Q: What does r²SCAN+rVV10 give for a bilayer of α-In2Se3-type Al2Se3 (fourfold side up) on α-In2Se3-type Al2Se3 (fourfold side down) with its upper layer shifted 5/6 of the cell's long diagonal from AbBcA AbCcA stacking (sites lettered from the bottom, anions in capitals, AbBcA BcAaB is at 1/3) (remark: not checked against measurements)?
A: The energy relative to the AbBcA BcAaB stacking is 44.16 meV per unit cell and the vdW gap d_vdW (atomic plane to atomic plane) is 3.637 Å.